Calculated properties

gaseous Si(SiCl3)Cl2, name: dichloro(trichlorosilyl)silicon
functional: binary-encounter-Bethe (BEB) theory on G0W0 levels//ωB97X-D3(BJ)
remark: not checked against measurements
total electron-impact ionization cross section at 10 eV: 0.126 Å²
total electron-impact ionization cross section at 12 eV: 0.443 Å²
total electron-impact ionization cross section at 15 eV: 3.00 Å²
total electron-impact ionization cross section at 20 eV: 8.71 Å²
total electron-impact ionization cross section at 30 eV: 16.2 Å²
total electron-impact ionization cross section at 50 eV: 21.8 Å²